Formula & Symmetry & Case & Theory & Result \\
\hline
CaZn & #221 & spin-orbit: if heavy & r2SCAN & r2SCAN electron-phonon resistivity at 300 K in the lowest-resistivity direction, including any SOC correction 14.15 μΩ-cm; ρ_max/ρ_min over directions (r2SCAN, SOC-corrected where applicable) 1.00; Ziman resistivity ρe-ph at T = 77 K (r²SCAN plus SOC correction, if any) 2.90 μΩ-cm; r2SCAN phonon-limited temperature coefficient of resistivity α at 300 K with any correction for spin-orbit coupling 0.346 % per K; electron Drude lifetime τD at T = 300 K from r2SCAN, with spin–orbit correction if any 8.6 fs; r²SCAN intraband plasma frequency with spin-orbit coupling correction, if any 6.32 eV \\
TiVC2 & #166 & spin-orbit: if heavy & r2SCAN & r2SCAN electron-phonon resistivity at 300 K in the lowest-resistivity direction, including any SOC correction 25.00 μΩ-cm; ρ_max/ρ_min over directions (r2SCAN, SOC-corrected where applicable) 1.17; Ziman resistivity ρe-ph at T = 77 K (r²SCAN plus SOC correction, if any) 1.88 μΩ-cm; temperature coefficient of the phonon-limited resistivity at 300 K 0.464 % per K; electron Drude lifetime τD at T = 300 K from r2SCAN, with spin–orbit correction if any 7.5 fs; r²SCAN intraband plasma frequency with spin-orbit coupling correction, if any 4.84 eV \\
ScCu2Si2 & #139 & spin-orbit: if heavy & r2SCAN & r2SCAN electron-phonon resistivity at 300 K in the lowest-resistivity direction, including any SOC correction 9.40 μΩ-cm; ρ_max/ρ_min over directions (r2SCAN, SOC-corrected where applicable) 1.14; Ziman resistivity ρe-ph at T = 77 K (r²SCAN plus SOC correction, if any) 1.11 μΩ-cm; r2SCAN phonon-limited temperature coefficient of resistivity α at 300 K with any correction for spin-orbit coupling 0.393 % per K; electron Drude lifetime τD at T = 300 K from r2SCAN, with spin–orbit correction if any 24.3 fs; r²SCAN intraband plasma frequency with spin-orbit coupling correction, if any 4.53 eV \\
ScBeSi & #129 & - & r2SCAN & r2SCAN electron-phonon resistivity at 300 K in the lowest-resistivity direction, including any SOC correction 29.11 μΩ-cm \\
MgTi2N3 & #12 & spin-orbit: if heavy & r2SCAN & r2SCAN electron-phonon resistivity at 300 K in the lowest-resistivity direction, including any SOC correction 29.03 μΩ-cm; ρ_max/ρ_min over directions (r2SCAN, SOC-corrected where applicable) 1.16; Ziman resistivity ρe-ph at T = 77 K (r²SCAN plus SOC correction, if any) 2.18 μΩ-cm; temperature coefficient of the phonon-limited resistivity at 300 K 0.465 % per K; electron Drude lifetime τD at T = 300 K from r2SCAN, with spin–orbit correction if any 8.4 fs; r²SCAN intraband plasma frequency with spin-orbit coupling correction, if any 4.30 eV \\
Zr2CN & #141 & spin-orbit: if heavy & r2SCAN & r2SCAN electron-phonon resistivity at 300 K in the lowest-resistivity direction, including any SOC correction 11.91 μΩ-cm; ρ_max/ρ_min over directions (r2SCAN, SOC-corrected where applicable) 1.63; Ziman resistivity ρe-ph at T = 77 K (r²SCAN plus SOC correction, if any) 0.87 μΩ-cm; temperature coefficient of the phonon-limited resistivity at 300 K 0.480 % per K; electron Drude lifetime τD at T = 300 K from r2SCAN, with spin–orbit correction if any 10.3 fs; r²SCAN intraband plasma frequency with spin-orbit coupling correction, if any 5.89 eV \\
Sc3Ga4O10 & #166 & spin-orbit: if heavy & r2SCAN & r2SCAN electron-phonon resistivity at 300 K in the lowest-resistivity direction, including any SOC correction 56.90 μΩ-cm; ρ_max/ρ_min over directions (r2SCAN, SOC-corrected where applicable) 210.44; phonon-limited electrical resistivity at 77 K from the Ziman formula 7.16 μΩ-cm; r2SCAN phonon-limited temperature coefficient of resistivity α at 300 K with any correction for spin-orbit coupling 0.464 % per K; electron Drude lifetime τD at T = 300 K from r2SCAN, with spin–orbit correction if any 10.2 fs; r²SCAN intraband plasma frequency with spin-orbit coupling correction, if any 2.38 eV \\
Nb2N & #60 & spin-orbit: if heavy & r2SCAN & r2SCAN electron-phonon resistivity at 300 K in the lowest-resistivity direction, including any SOC correction 23.47 μΩ-cm; ρ_max/ρ_min over directions (r2SCAN, SOC-corrected where applicable) 2.09; Ziman resistivity ρe-ph at T = 77 K (r²SCAN plus SOC correction, if any) 4.19 μΩ-cm; r2SCAN phonon-limited temperature coefficient of resistivity α at 300 K with any correction for spin-orbit coupling 0.396 % per K; electron Drude lifetime τD at T = 300 K from r2SCAN, with spin–orbit correction if any 9.2 fs; r²SCAN intraband plasma frequency with spin-orbit coupling correction, if any 3.86 eV \\
Zr4C3 & #15 & spin-orbit: if heavy & r2SCAN & r2SCAN electron-phonon resistivity at 300 K in the lowest-resistivity direction, including any SOC correction 19.06 μΩ-cm; ρ_max/ρ_min over directions (r2SCAN, SOC-corrected where applicable) 1.56; Ziman resistivity ρe-ph at T = 77 K (r²SCAN plus SOC correction, if any) 1.63 μΩ-cm; r2SCAN phonon-limited temperature coefficient of resistivity α at 300 K with any correction for spin-orbit coupling 0.478 % per K; Drude transport lifetime τtr at T = 300 K 21.2 fs; ħω_p (r²SCAN) 3.12 eV \\
ZrBeC & #194 & spin-orbit: if heavy & r2SCAN & r2SCAN electron-phonon resistivity at 300 K in the lowest-resistivity direction, including any SOC correction 6.80 μΩ-cm; ρ_max/ρ_min over directions (r2SCAN, SOC-corrected where applicable) 1.27; Ziman resistivity ρe-ph at T = 77 K (r²SCAN plus SOC correction, if any) 0.45 μΩ-cm; temperature coefficient of the phonon-limited resistivity at 300 K 0.473 % per K; electron Drude lifetime τD at T = 300 K from r2SCAN, with spin–orbit correction if any 34.7 fs; r²SCAN intraband plasma frequency with spin-orbit coupling correction, if any 4.39 eV \\
Zr2TiB6 & #191 & spin-orbit: if heavy & r2SCAN & r2SCAN electron-phonon resistivity at 300 K in the lowest-resistivity direction, including any SOC correction 5.64 μΩ-cm; ρ_max/ρ_min over directions (r2SCAN, SOC-corrected where applicable) 1.42; Ziman resistivity ρe-ph at T = 77 K (r²SCAN plus SOC correction, if any) 0.26 μΩ-cm; r2SCAN phonon-limited temperature coefficient of resistivity α at 300 K with any correction for spin-orbit coupling 0.528 % per K; electron Drude lifetime τD at T = 300 K from r2SCAN, with spin–orbit correction if any 46.3 fs; r²SCAN intraband plasma frequency with spin-orbit coupling correction, if any 4.11 eV \\
La2Zn3Ga5 & #115 & spin-orbit: if heavy & r2SCAN & r2SCAN electron-phonon resistivity at 300 K in the lowest-resistivity direction, including any SOC correction 18.80 μΩ-cm; ρ_max/ρ_min over directions (r2SCAN, SOC-corrected where applicable) 2.38; Ziman resistivity ρe-ph at T = 77 K (r²SCAN plus SOC correction, if any) 4.41 μΩ-cm; r2SCAN phonon-limited temperature coefficient of resistivity α at 300 K with any correction for spin-orbit coupling 0.351 % per K; electron Drude lifetime τD at T = 300 K from r2SCAN, with spin–orbit correction if any 13.8 fs; r²SCAN intraband plasma frequency with spin-orbit coupling correction, if any 3.90 eV \\